Calculated properties

Pt$_{2}$Rh$_{3}$Cr (No. 65); r²SCAN; calculated fundamental gap including spin–orbit effects 0.00 eV
Sc5Pb3 (P63/mcm); r²SCAN; calculated fundamental gap including spin–orbit effects 0.00 eV
IrRhY$_{2}$Si$_{4}$ (No. 38); r²SCAN; calculated fundamental gap including spin–orbit effects 0.00 eV
Sc$_{4}$PbC$_{2}$Bi (No. 187); r²SCAN; calculated fundamental gap including spin–orbit effects 0.00 eV
Ni5AlSb (P4/mmm); HSE06; calculated fundamental gap including spin–orbit effects 0.00 eV
Np$_{3}$As$_{4}$ (No. 220); r²SCAN; calculated fundamental gap including spin–orbit effects 0.00 eV
ZnCaP$_{14}$ (No. 62); HSE06; calculated fundamental gap including spin–orbit effects 1.89 eV
Au$_{2}$Ni$_{2}$La$_{5}$ (No. 64); r²SCAN; calculated fundamental gap including spin–orbit effects 0.00 eV
Np$_{2}$BaF$_{11}$ (No. 72); r²SCAN; calculated fundamental gap including spin–orbit effects 0.00 eV
SnCuY$_{2}$ (No. 38); r²SCAN; calculated fundamental gap including spin–orbit effects 0.00 eV
AlGa$_{3}$Au$_{4}$Y$_{2}$ (No. 115); r²SCAN; calculated fundamental gap including spin–orbit effects 0.00 eV
In$_{4}$PtYb (No. 63); r²SCAN; calculated fundamental gap including spin–orbit effects 0.00 eV
Y2IrPdC (P4/mmm); r²SCAN; calculated fundamental gap including spin–orbit effects 0.00 eV
SnGe (P63mc); r²SCAN; calculated fundamental gap including spin–orbit effects 0.00 eV
Ga$_{2}$Pt$_{4}$Ba$_{3}$ (No. 12); r²SCAN; calculated fundamental gap including spin–orbit effects 0.00 eV
Ir$_{3}$MgB$_{2}$ (No. 191); r²SCAN; calculated fundamental gap including spin–orbit effects 0.00 eV